Relaxed structures from a DFT study of In on Hf's site near the interface of amorphous HfO2 on amorphous In3GaZn2O8

They can include metastable forms and reference structures, such as a clean host or a free molecule. Learned potentials proposed many of the starting structures, and made any amorphous part.

A periodic cell (Ga10Hf39In31O160Zn20, net moment 1 μB), relaxed in r2SCAN:
260
Lattice="11 0 0 0 11 0 0 0 26.6804" pbc="T T T"
O 4.322 5.734 0.33
In 1.709 9.242 0.257
O 5.056 0.004 0.52
Ga 0.853 4.063 0.748
O 3.456 8.252 0.729
In 9.626 1.817 0.949
O 10.511 5.371 0.899
Zn 5.056 1.871 1.076
O 0.387 7.777 1.125
O 6.995 5.287 1.427
Zn 6.904 7.376 1.421
O 7.416 9.621 1.481
O 8.851 7.318 1.606
In 9.614 9.367 1.791
O 0.587 2.602 1.927
O 0.704 10.203 1.906
In 1.882 0.942 2.001
O 1.939 5.038 1.99
In 4.865 9.49 1.951
In 3.652 6.496 2.117
Zn 7.217 0.41 2.227
In 8.878 5.241 2.332
O 3.569 2.152 2.418
Zn 5.914 4.105 2.446
Ga 0.723 6.443 2.397
O 9.233 0.387 2.475
O 6.415 2.261 2.508
O 9.138 3.179 2.761
O 5.38 7.595 2.765
O 3.135 10.399 2.94
Zn 3.024 3.787 3.3
O 2.103 7.321 3.3
O 4.597 5.007 3.473
O 5.798 10.699 3.528
O 10.509 5.889 3.662
In 1.542 9.236 3.703
Zn 4.263 0.851 3.818
O 10.269 9.072 3.89
Zn 7.739 2.414 3.959
In 10.992 3.384 3.979
O 7.891 5.608 4.238
O 0.697 1.264 4.253
In 9.951 0.115 4.503
In 5.776 6.566 4.66
In 9.242 7.358 4.661
O 1.859 3.917 4.804
O 8.015 0.682 4.945
O 7.288 8.082 4.885
In 6.649 9.938 5.309
O 3.51 1.346 5.472
O 9.794 3.644 5.642
O 7.052 3.089 5.674
O 3.845 6.905 5.674
O 1.86 9.293 5.76
Ga 8.091 4.641 5.854
In 1.549 1.172 6.213
In 2.618 5.256 6.209
O 4.754 9.708 6.326
O 6.32 5.503 6.369
O 10.669 0.042 6.51
O 9.91 7.928 6.545
Ga 3.368 8.464 6.521
Ga 4.268 0.415 6.883
Zn 5.503 3.589 6.868
In 7.639 1.425 6.951
Zn 0.322 9.172 6.963
O 7.466 10.351 7.203
O 5.576 1.569 7.414
O 8.826 5.311 7.447
O 3.828 4.228 7.503
O 1.023 5.527 7.464
In 10.583 3.976 7.66
O 2.745 0.312 7.889
O 0.861 2.258 7.913
Ga 9.161 7.049 7.935
O 9.081 2.323 8.088
Zn 6.383 6.063 8.175
O 2.869 8.09 8.266
In 10.327 0.578 8.551
O 6.347 4.081 8.808
O 7.556 7.554 8.755
O 0.513 9.759 8.848
Zn 1.488 6.72 8.956
In 7.044 9.674 9.094
Zn 2.156 1.941 9.331
O 10.437 7.017 9.278
Zn 5.429 1.303 9.415
In 2.656 9.803 9.504
In 4.328 4.467 9.551
O 4.988 10.37 9.605
O 7.296 1.188 9.723
O 9.072 10.026 9.726
In 8.024 3.343 9.761
O 10.053 4.238 9.798
O 5.289 6.439 9.822
O 4.004 2.445 9.879
O 2.663 5.646 10.231
Ga 10.53 8.793 10.239
O 10.442 1.205 10.507
O 2.331 0.458 10.725
O 1.374 8.024 10.695
Ga 9.815 5.903 10.774
In 7.021 7.064 11.012
In 3.761 7.215 11.079
O 1.673 2.967 11.184
O 8.018 5.255 11.179
O 6.691 9.109 11.186
In 8.552 0.546 11.258
O 9.187 7.655 11.318
In 10.622 3.034 11.582
O 3.568 9.168 11.618
Ga 5.179 10.131 11.574
Zn 0.775 0.38 11.816
O 8.509 2.682 11.781
In 3.577 1.926 11.914
O 4.086 4.077 12.094
In 2.054 4.79 12.109
O 10.818 9.688 12.057
O 5.465 0.911 12.229
O 10.89 5.245 12.177
O 5.385 6.784 12.533
In 1.359 8.359 12.775
Zn 8.073 4.21 12.911
O 10.854 1.51 13.132
In 9.144 8.776 13.09
O 8.148 10.71 13.095
O 2.569 6.592 13.196
Ga 5.009 5.118 13.259
O 2.661 0.999 13.565
O 5.265 9.876 13.67
O 6.439 4.163 13.846
O 10.723 7.514 13.877
O 1.245 3.927 13.965
O 7.739 7.63 14.017
Zn 5.899 8.055 13.989
Hf 6.372 0.492 14.202
Zn 3.427 10.359 14.311
O 9.264 4.539 14.415
Hf 0 5.6 14.37
Zn 9.783 0.684 14.623
Hf 1.217 2.014 14.666
O 2.261 8.788 14.653
O 4.313 5.322 14.988
O 5.242 2.003 15.112
Hf 3.142 7.008 15.328
O 0.487 10.922 15.329
O 8.062 0.654 15.384
Zn 8.283 6.738 15.59
O 10.471 2.369 15.662
O 4.891 8.019 15.66
Hf 5.812 3.975 15.814
O 1.484 5.946 15.827
O 5.868 10.819 16.149
O 2.478 2.377 16.218
O 9.978 5.945 16.286
O 3.146 10.738 16.257
Hf 9.365 3.82 16.401
O 6.867 5.585 16.415
O 7.501 2.958 16.484
Hf 1.386 9.755 16.64
Hf 4.332 1.252 16.837
O 7.615 8.092 16.948
Hf 5.78 9.041 17.164
Hf 7.792 1.006 17.334
O 2.521 7.863 17.268
O 10.812 8.336 17.321
O 4.599 3.479 17.355
O 0.182 4.107 17.568
O 9.48 10.785 17.63
Hf 0.687 6.472 17.67
Hf 2.081 3.352 17.903
O 8.68 4.762 18.206
O 5.946 1.334 18.295
O 9.248 2.185 18.255
Hf 6.942 6.207 18.337
Hf 9.047 8.881 18.264
O 5.296 7.454 18.418
O 1.314 10.695 18.438
O 4.475 9.958 18.523
O 7.222 10.101 18.506
O 3.385 1.888 18.669
O 2.221 5.223 18.699
O 0.935 2.155 19.111
Hf 10.519 0.59 19.219
O 6.084 4.807 19.297
O 10.719 5.84 19.425
O 8.326 7.285 19.355
Hf 3.563 8.194 19.367
Hf 5.259 3.013 19.463
Hf 10.155 3.692 19.491
O 1.466 7.734 19.676
O 10.032 9.536 19.931
Hf 2.526 0.671 20.076
Hf 5.919 10.714 20.053
O 6.824 2.469 20.54
Hf 1.524 5.796 20.642
O 4.536 1.054 20.723
O 9.88 1.938 20.708
O 8.766 4.447 20.727
O 3.611 6.623 20.651
O 2.712 9.694 20.715
O 5.085 9.059 20.901
O 0.663 0.179 20.991
O 0.573 3.974 21.031
O 4.262 3.718 21.109
In 9.265 6.414 21.064
Hf 0.679 9.061 21.18
O 7.336 10.662 21.405
O 2.327 1.901 21.717
O 0.141 7.002 21.849
Hf 7.537 3.534 22.032
Hf 0.357 2.11 22.101
O 7.97 7.604 22.126
Hf 4.371 5.503 22.219
O 6.367 5.205 22.352
O 2.252 5.646 22.534
Hf 3.904 9.129 22.592
Hf 4.178 2.152 22.651
Hf 8.184 9.501 22.684
O 1.957 8.579 22.815
O 10.205 9.401 22.776
O 4.209 0.025 23.107
O 8.722 5.228 23.182
O 6.198 2.375 23.282
O 8.912 2.556 23.31
O 4.793 7.367 23.277
O 4.018 4.046 23.611
O 0.621 0.649 23.727
O 0.465 3.226 23.819
Hf 7.231 6.561 23.798
Hf 1.321 6.875 23.813
O 7.249 8.636 24.291
O 8.607 10.892 24.282
Hf 9.74 4.147 24.549
O 3.231 1.825 24.553
Hf 7.524 1.691 24.696
Hf 10.503 10.233 24.686
O 6.133 0.173 24.93
O 10.886 5.904 24.869
O 3.733 9.193 24.857
O 5.72 5.758 24.996
O 2.779 6.306 25.044
O 0.577 8.489 25.231
Hf 4.132 0.108 25.261
Hf 1.198 1.866 25.284
O 8.348 6.295 25.544
O 8.085 3.46 25.563
Hf 3.88 4.302 25.591
Hf 4.464 7.37 25.594
Hf 7.282 9.864 26.078
O 10.847 0.537 26.2
O 10.637 3.086 26.212
O 9.291 9.13 26.226
O 5.309 3.136 26.347
O 2.192 3.489 26.291
Zn 6.796 4.693 26.289
Hf 10.008 7.088 26.349
O 2.385 0.306 26.509
O 6.012 8.281 26.576
O 7.92 0.927 26.671

A periodic cell (Ga10Hf39In31O160Zn20, charge +1), relaxed in r2SCAN:
260
Lattice="11 0 0 0 11 0 0 0 26.6804" pbc="T T T"
O 4.351 5.711 0.31
In 1.727 9.226 0.26
O 5.083 10.983 0.491
Ga 0.822 4.056 0.731
O 3.474 8.232 0.706
In 9.624 1.804 0.949
O 10.495 5.362 0.872
Zn 5.072 1.85 1.071
O 0.407 7.747 1.098
O 7.009 5.256 1.4
Zn 6.895 7.344 1.422
O 8.843 7.299 1.509
O 7.442 9.645 1.47
In 9.613 9.354 1.778
O 0.577 2.581 1.895
In 4.868 9.474 1.935
O 0.701 10.178 1.897
In 1.877 0.927 1.988
O 1.931 5.024 1.97
In 3.66 6.476 2.091
Zn 7.226 0.388 2.298
In 8.885 5.241 2.323
O 3.57 2.132 2.406
Ga 0.738 6.435 2.395
O 9.242 0.38 2.474
O 6.428 2.245 2.5
Zn 5.928 4.093 2.457
O 9.146 3.178 2.758
O 5.388 7.578 2.754
O 3.132 10.381 2.917
Zn 3.025 3.773 3.284
O 2.121 7.315 3.281
O 4.598 4.995 3.458
O 5.785 10.671 3.534
O 10.501 5.907 3.644
In 1.545 9.222 3.704
Zn 4.248 0.829 3.814
O 10.26 9.053 3.875
Zn 7.752 2.419 3.96
In 10.991 3.36 3.975
O 0.695 1.251 4.247
O 7.887 5.601 4.225
In 9.95 0.095 4.505
In 5.767 6.558 4.659
In 9.242 7.349 4.683
O 1.855 3.916 4.784
O 8.009 0.669 4.935
O 7.285 8.072 4.883
In 6.642 9.922 5.324
O 3.501 1.327 5.469
O 9.793 3.64 5.638
O 7.051 3.082 5.669
O 3.838 6.892 5.677
Ga 8.088 4.637 5.849
O 1.858 9.277 5.76
In 1.543 1.162 6.217
In 2.606 5.244 6.207
O 4.75 9.696 6.34
O 6.319 5.494 6.364
O 10.669 0.029 6.511
Ga 3.364 8.449 6.529
O 9.91 7.926 6.559
Ga 4.263 0.407 6.885
In 7.635 1.421 6.944
Zn 5.5 3.582 6.864
Zn 0.33 9.163 6.978
O 7.467 10.347 7.21
O 5.572 1.563 7.413
O 8.825 5.309 7.441
O 3.82 4.215 7.495
O 1.019 5.515 7.475
In 10.572 3.966 7.664
O 2.743 0.307 7.895
O 0.854 2.249 7.918
Ga 9.161 7.042 7.947
O 9.072 2.314 8.091
Zn 6.387 6.054 8.172
O 2.858 8.082 8.276
In 10.316 0.567 8.552
O 6.343 4.077 8.807
O 7.552 7.545 8.762
O 0.508 9.751 8.865
Zn 1.481 6.706 8.97
In 7.039 9.665 9.099
Zn 2.154 1.939 9.335
O 10.429 7.007 9.297
Zn 5.423 1.302 9.412
In 4.32 4.468 9.538
In 2.655 9.8 9.509
O 4.988 10.368 9.615
O 7.288 1.186 9.738
O 9.064 10.014 9.736
In 8.011 3.331 9.774
O 10.039 4.23 9.806
O 5.28 6.436 9.819
O 4.003 2.45 9.89
O 2.663 5.635 10.253
Ga 10.521 8.781 10.253
O 10.43 1.193 10.508
O 2.329 0.456 10.731
O 1.367 8.006 10.716
Ga 9.802 5.888 10.792
In 7.009 7.051 11.009
In 3.757 7.215 11.079
O 1.67 2.965 11.194
O 8.003 5.24 11.194
O 6.691 9.102 11.201
In 8.543 0.53 11.266
O 9.17 7.638 11.337
In 10.618 3.024 11.576
O 3.565 9.165 11.627
Ga 5.178 10.127 11.58
Zn 0.76 0.353 11.798
O 8.503 2.67 11.803
In 3.574 1.925 11.92
In 2.047 4.784 12.132
O 10.8 9.668 12.076
O 5.465 0.91 12.247
O 4.074 4.064 12.158
O 10.874 5.231 12.202
O 5.374 6.779 12.542
In 1.335 8.33 12.791
Zn 8.069 4.2 12.929
O 10.859 1.494 13.121
In 9.122 8.742 13.114
O 8.161 10.704 13.12
O 2.562 6.58 13.24
Ga 4.998 5.126 13.297
O 2.673 0.995 13.578
O 5.264 9.871 13.677
O 6.456 4.223 13.91
O 10.705 7.488 13.911
O 1.231 3.918 13.985
Zn 5.892 8.049 13.995
O 7.729 7.61 14.086
Hf 6.362 0.494 14.209
Zn 3.421 10.335 14.308
Hf 10.974 5.574 14.402
O 9.234 4.536 14.46
Zn 9.744 0.672 14.568
Hf 1.216 1.99 14.647
O 2.224 8.792 14.67
O 5.253 2.025 15.149
O 4.345 5.347 15.05
Hf 3.118 7.008 15.346
O 0.455 10.957 15.337
O 8.046 0.647 15.398
O 10.431 2.404 15.606
Zn 8.264 6.715 15.665
O 4.862 8.028 15.663
Hf 5.826 3.971 15.853
O 1.467 5.929 15.865
O 5.84 10.822 16.146
O 2.465 2.378 16.212
O 3.116 10.738 16.253
Hf 9.368 3.768 16.432
O 9.947 5.899 16.364
O 7.506 2.939 16.524
O 6.989 5.474 16.632
Hf 1.352 9.771 16.631
Hf 4.315 1.234 16.847
O 7.563 8.086 16.977
Hf 5.751 9.052 17.162
Hf 7.779 1.005 17.343
O 2.481 7.885 17.279
O 10.773 8.34 17.319
O 4.566 3.521 17.382
O 0.151 4.085 17.591
O 9.454 10.761 17.634
Hf 0.652 6.497 17.681
Hf 2.111 3.369 17.884
O 9.317 2.164 18.2
O 5.918 1.355 18.289
Hf 9.002 8.874 18.272
O 5.224 7.497 18.422
O 1.276 10.736 18.43
Hf 6.818 6.218 18.486
O 4.444 10.006 18.51
O 7.194 10.113 18.515
O 3.361 1.903 18.669
O 2.187 5.223 18.719
O 8.354 4.588 18.871
O 0.939 2.202 19.146
Hf 10.496 0.58 19.202
O 10.71 5.829 19.445
O 8.274 7.301 19.391
Hf 3.507 8.25 19.357
Hf 5.207 3.057 19.464
Hf 10.277 3.66 19.472
O 5.77 4.965 19.49
O 1.421 7.76 19.677
O 10.01 9.536 19.933
Hf 5.892 10.744 20.048
Hf 2.49 0.716 20.102
O 8.54 4.587 20.337
O 6.83 2.513 20.456
Hf 1.526 5.831 20.65
O 3.566 6.682 20.648
O 4.51 1.089 20.725
O 9.82 2.001 20.694
O 2.675 9.738 20.713
O 5.057 9.087 20.88
O 0.605 0.209 20.989
O 4.173 3.677 21.119
O 0.483 4.014 21.099
In 9.316 6.475 21.057
Hf 0.662 9.091 21.196
O 7.302 10.68 21.42
O 2.271 1.909 21.755
O 0.172 7.027 21.866
Hf 7.538 3.452 22.009
Hf 0.28 2.109 22.141
Hf 4.397 5.49 22.139
O 7.963 7.61 22.108
O 6.393 5.135 22.37
O 2.286 5.633 22.523
Hf 3.909 9.124 22.59
Hf 4.134 2.162 22.655
Hf 8.153 9.504 22.69
O 1.964 8.598 22.818
O 10.18 9.399 22.772
O 8.843 5.127 22.86
O 4.181 0.035 23.099
O 6.233 2.365 23.187
O 4.804 7.335 23.229
O 8.954 2.505 23.265
O 4.073 4.07 23.603
O 0.59 0.648 23.725
Hf 7.257 6.524 23.735
O 0.462 3.237 23.828
Hf 1.375 6.869 23.81
O 7.219 8.598 24.288
O 8.598 10.863 24.282
Hf 9.721 4.213 24.512
O 3.216 1.845 24.557
Hf 7.545 1.672 24.662
Hf 10.498 10.211 24.691
O 3.784 9.182 24.832
O 6.13 0.187 24.896
O 10.972 5.877 24.86
O 5.793 5.8 25.003
O 2.822 6.296 25.042
Hf 4.127 0.111 25.246
O 0.584 8.473 25.228
Hf 1.164 1.87 25.278
O 8.508 6.163 25.314
O 8.019 3.506 25.415
Hf 3.839 4.298 25.574
Hf 4.516 7.36 25.573
Hf 7.269 9.875 26.076
O 10.841 0.521 26.2
O 10.574 3.086 26.177
O 9.279 9.102 26.194
O 5.273 3.12 26.332
O 2.155 3.49 26.272
Zn 6.724 4.618 26.292
Hf 10.046 7.083 26.32
O 2.388 0.285 26.494
O 7.93 0.96 26.622
O 6.026 8.286 26.601

A periodic cell (Ga10Hf39In31O160Zn20, charge +1), relaxed in HSE06:
260
Lattice="11 0 0 0 11 0 0 0 26.6804" pbc="T T T"
O 4.343 5.758 0.311
In 1.719 9.222 0.261
O 5.062 0.007 0.51
Ga 0.815 4.054 0.741
O 3.476 8.265 0.702
O 10.495 5.369 0.881
In 9.638 1.799 0.951
Zn 5.072 1.865 1.098
O 0.409 7.753 1.088
O 7.037 5.275 1.399
Zn 6.895 7.361 1.42
O 8.849 7.322 1.502
O 7.454 9.665 1.461
In 9.611 9.371 1.778
In 1.901 0.92 1.932
O 0.597 2.562 1.894
In 4.855 9.496 1.939
O 0.699 10.184 1.892
O 1.93 5.044 1.954
In 3.662 6.506 2.09
Zn 7.221 0.39 2.318
In 8.899 5.257 2.336
O 3.561 2.131 2.426
Zn 5.94 4.116 2.436
Ga 0.737 6.446 2.388
O 9.242 0.394 2.477
O 6.45 2.267 2.503
O 9.18 3.199 2.77
O 5.381 7.605 2.753
O 3.114 10.387 2.91
Zn 3.023 3.801 3.259
O 2.12 7.344 3.25
O 4.605 5.021 3.432
O 5.766 10.678 3.544
O 10.486 5.974 3.633
In 1.532 9.233 3.693
Zn 4.209 0.822 3.837
O 10.247 9.077 3.872
Zn 7.771 2.431 3.962
In 0.003 3.331 3.996
O 7.895 5.617 4.23
O 0.658 1.264 4.304
In 9.937 0.098 4.514
O 1.848 3.976 4.748
In 5.757 6.567 4.658
In 9.227 7.375 4.676
O 8.003 0.663 4.935
O 7.27 8.083 4.874
In 6.622 9.922 5.325
O 3.463 1.295 5.499
O 9.808 3.669 5.639
O 7.071 3.087 5.676
O 3.819 6.889 5.674
O 1.838 9.279 5.743
Ga 8.097 4.647 5.846
In 1.522 1.097 6.249
In 2.594 5.241 6.211
O 6.322 5.505 6.349
O 4.733 9.693 6.331
O 10.643 0.002 6.526
Ga 3.344 8.451 6.517
O 9.902 7.895 6.555
Ga 4.255 0.394 6.907
In 7.625 1.417 6.937
Zn 5.514 3.589 6.868
Zn 0.313 9.146 6.98
O 7.431 10.355 7.208
O 5.566 1.562 7.4
O 3.835 4.243 7.484
O 8.817 5.289 7.452
O 1.026 5.477 7.496
In 10.57 3.944 7.663
O 2.74 0.274 7.918
O 0.845 2.221 7.919
Ga 9.163 7.016 7.949
O 9.07 2.289 8.075
Zn 6.389 6.041 8.168
O 2.822 8.09 8.255
In 10.299 0.555 8.56
O 6.343 4.075 8.813
O 7.553 7.535 8.752
O 0.481 9.742 8.873
Zn 1.483 6.691 8.982
In 7.042 9.641 9.091
Zn 2.15 1.915 9.343
O 10.422 6.994 9.302
Zn 5.431 1.312 9.406
In 4.312 4.466 9.52
In 2.626 9.771 9.525
O 5.037 10.377 9.595
O 9.042 10.02 9.742
O 7.293 1.242 9.759
In 8.017 3.332 9.765
O 10.028 4.215 9.8
O 5.274 6.417 9.825
O 4 2.458 9.893
O 2.675 5.63 10.272
Ga 10.506 8.774 10.259
O 10.421 1.18 10.51
O 2.331 0.435 10.737
O 1.348 8.01 10.723
Ga 9.8 5.876 10.792
In 7.002 7.032 10.99
In 3.775 7.18 11.121
O 1.663 2.953 11.194
O 8.007 5.243 11.191
O 6.681 9.065 11.187
In 8.532 0.548 11.261
O 9.166 7.631 11.33
Ga 5.187 10.118 11.549
In 10.62 3.01 11.564
O 3.591 9.142 11.558
Zn 0.751 0.343 11.798
O 8.523 2.68 11.8
In 3.574 1.914 11.913
In 2.046 4.762 12.133
O 10.792 9.653 12.086
O 5.452 0.89 12.237
O 4.054 4.041 12.187
O 10.877 5.213 12.192
O 5.39 6.748 12.55
In 1.303 8.291 12.791
Zn 8.061 4.191 12.93
O 10.865 1.494 13.123
In 9.108 8.74 13.092
O 8.141 10.7 13.091
O 2.581 6.575 13.213
Ga 4.986 5.105 13.311
O 2.678 1 13.571
O 5.254 9.865 13.67
O 6.446 4.202 13.909
O 10.687 7.464 13.893
O 1.234 3.918 13.981
Zn 5.892 8.046 13.985
O 7.738 7.658 14.118
Hf 6.363 0.474 14.199
Zn 3.411 10.332 14.305
Hf 10.968 5.556 14.394
O 9.227 4.535 14.464
Zn 9.757 0.685 14.586
Hf 1.224 1.984 14.641
O 2.217 8.781 14.645
O 5.265 2.009 15.15
O 4.351 5.345 15.061
Hf 3.116 7.009 15.341
O 8.049 0.627 15.388
O 0.473 10.964 15.35
O 10.44 2.414 15.599
Zn 8.271 6.716 15.668
O 4.861 8.022 15.661
O 1.464 5.93 15.846
Hf 5.835 3.96 15.854
O 2.466 2.363 16.213
O 5.852 10.818 16.152
O 3.128 10.726 16.255
Hf 9.37 3.76 16.435
O 9.956 5.887 16.36
O 7.512 2.921 16.52
O 7.01 5.454 16.63
Hf 1.365 9.768 16.638
Hf 4.322 1.235 16.844
O 7.559 8.059 17.009
Hf 5.75 9.044 17.161
Hf 7.776 0.993 17.332
O 2.468 7.878 17.256
O 10.77 8.335 17.329
O 4.569 3.489 17.368
O 0.155 4.082 17.59
O 9.445 10.759 17.645
Hf 0.657 6.49 17.667
Hf 2.114 3.362 17.877
O 9.323 2.164 18.19
O 5.923 1.344 18.297
Hf 9.004 8.87 18.288
O 5.232 7.491 18.425
O 1.277 10.738 18.43
Hf 6.836 6.221 18.476
O 4.451 9.988 18.514
O 7.19 10.103 18.512
O 3.365 1.904 18.672
O 2.186 5.216 18.71
O 8.376 4.595 18.902
O 0.946 2.202 19.142
Hf 10.502 0.584 19.199
O 5.784 4.942 19.433
O 10.725 5.831 19.445
O 8.288 7.296 19.405
Hf 3.534 8.24 19.388
Hf 5.214 3.049 19.467
Hf 10.289 3.659 19.472
O 1.45 7.761 19.687
O 10.02 9.543 19.934
Hf 5.883 10.733 20.041
Hf 2.491 0.72 20.102
O 8.554 4.585 20.336
O 6.831 2.52 20.469
Hf 1.533 5.833 20.643
O 4.51 1.082 20.725
O 9.839 1.999 20.684
O 3.576 6.654 20.654
O 2.677 9.744 20.72
O 5.04 9.074 20.88
O 0.614 0.216 20.984
O 4.208 3.683 21.14
O 0.491 4.014 21.095
In 9.326 6.466 21.061
Hf 0.669 9.094 21.193
O 7.291 10.65 21.41
O 2.28 1.915 21.752
O 0.175 7.032 21.858
Hf 7.523 3.47 22.017
Hf 0.291 2.114 22.134
O 7.989 7.605 22.117
Hf 4.383 5.494 22.181
O 6.387 5.158 22.372
O 2.275 5.636 22.526
Hf 3.905 9.138 22.6
Hf 4.14 2.163 22.662
Hf 8.164 9.501 22.685
O 1.965 8.6 22.817
O 10.191 9.406 22.771
O 8.833 5.131 22.868
O 4.197 0.044 23.109
O 6.234 2.373 23.199
O 4.795 7.353 23.234
O 8.944 2.52 23.258
O 4.065 4.063 23.626
O 0.589 0.66 23.72
Hf 7.265 6.53 23.738
O 0.449 3.239 23.828
Hf 1.37 6.877 23.808
O 7.238 8.602 24.283
O 8.604 10.862 24.27
Hf 9.715 4.223 24.516
O 3.213 1.835 24.563
Hf 7.558 1.673 24.656
Hf 10.506 10.22 24.686
O 3.784 9.196 24.827
O 6.137 0.198 24.917
O 10.968 5.89 24.86
O 5.79 5.819 25.004
O 2.828 6.311 25.034
O 0.592 8.487 25.227
Hf 4.133 0.117 25.256
Hf 1.162 1.886 25.268
O 8.512 6.158 25.316
O 8.012 3.508 25.405
Hf 3.827 4.333 25.593
Hf 4.518 7.384 25.576
Hf 7.291 9.884 26.072
O 10.849 0.536 26.188
O 10.569 3.095 26.187
O 9.296 9.114 26.192
O 2.146 3.502 26.269
Zn 6.731 4.632 26.289
Hf 10.043 7.089 26.33
O 5.245 3.177 26.392
O 2.383 0.277 26.496
O 7.959 0.966 26.607
O 6.034 8.31 26.592
